Calculated properties

Na4Co3O8 (#1) was studied in r2SCAN+U (remark: the magnetic order is undecided), where its maximum local magnetic moment equals 2.76 μ_B and its saturation magnetization equals 0.21 T.

Ti8O11 (#8) was studied in r2SCAN+U, where its maximum local magnetic moment equals 0.95 μ_B, its saturation magnetization equals 0.00 T and its magnitude of the spin polarisation of the Fermi-level density of states equals 100 %.